RPBE//r2SCAN+rVV10 run on Si(001) 2×1 surface with the first layer replaced by Ge, without co-adsorbates, reaction Si2H5* → SiH(SiH3)* + H* (decomposition of an adsorbed fragment; the group's H moves to a surface Ge atom that is two bonds from its site, and its Si atom bonds to a surface Ge atom that is two bonds from its site) at the two atoms of one dimer (Ge-Si2H5 and Ge-H), 2.36 nm² surface cell (remark: not checked against measurements; a state with two lone dangling bonds may have a lower, spin-polarized form) finished: energy change of the reaction = 0.30 eV
rev-vdW-DF2//r2SCAN+rVV10 run on α-cristobalite SiO2(101) surface with 4.9 Si-H groups per nm², reaction Si-H* + Ru(tmm)(CO)3 → Si-Ru(CO)3(tmm·H)* (Ru(tmm)(CO)3 = tricarbonyl(trimethylenemethane)ruthenium), 1.63 nm² supercell (remark: not checked against measurements) finished: reaction energy to the adsorbed products, relative to the separated reactants = -0.31 eV
r2SCAN+rVV10//rev-vdW-DF2 run on conversion of adsorbed AlH(CH3)2 and adsorbed TaI5 into adsorbed AlH(CH3)2I and adsorbed TaI4 on Al-terminated Al3Ta(110) (remark: this method puts whole depositions too far uphill) finished: reaction energy for separately adsorbed reactants and products = -0.70 eV
optB88-vdW//rev-vdW-DF2 run on elementary step CH3CCHCCH* → CH2CCHCCH* + H* at the Al/Ir-terminated (110) surface of IrAl (remark: not checked against measurements) finished: reaction energy for separately adsorbed reactants and products = 0.10 eV
r2SCAN+rVV10 run on bare Mo(110), reaction Et2S2 → C2H5S* + C2H5S* (Et2S2 = diethyl disulfide), 1.12 nm² cell (remark: not checked against measurements) finished: reaction energy to the adsorbed products, relative to the separated reactants = -5.75 eV
r2SCAN+rVV10//rev-vdW-DF2 run on splitting of surface-bound CH2CH into surface-bound CH2C and one hydrogen adatom on the nickel/silicon-terminated (010) face of NiSi (b the shortest axis, c the longest) (remark: not checked against measurements) finished: reaction energy for separately adsorbed reactants and products = -0.11 eV
r2SCAN+rVV10 run on clean (001) surface of C54-TiSi2, reaction MoO2Cl2 → MoO2Cl* + Cl* at a full inhibitor layer of trimethoxy(propyl)silane (bound by Si(nPr)(OMe)3 → SiC5H13O2* + CH3O*; 1.3 per nm²), less one molecule per cell,, 1.57 nm² supercell (remark: not checked against measurements; other bonds change too; the inhibitors move aside, over an unknown barrier; the slab has a lower form) finished: reaction energy to the adsorbed products, relative to the separated reactants = -6.21 eV
r2SCAN+rVV10//rev-vdW-DF2 run on CH3C(CH3)NH2(ads) → CH3C(CH3)NH(ads) + H(ads) on the Rh(111) surface (remark: not checked against measurements; the slab's lower magnetic state isn't used) finished: reaction energy for separately adsorbed reactants and products = -0.12 eV